Task: estimate the DFT (r2SCAN) result for AuMgRbTe2 (Cmme, no. 67).
Answer: atomic volume 34.6 Å^3/atom

Q: What does DFT (r2SCAN) give for Lu3NbO7 (Pnma, no. 62)?
A: The atomic volume is 12.7 Å^3/atom.